Simulation summary

Calculations on Cu2YGaS4 (copper yttrium gallium sulfide) (No. 82) with MACE-MPA-0 (machine-learned potential) (remark: without LO-TO splitting) yield a highest phonon wavenumber at q = 0 (without LO–TO splitting) of 311 1/cm.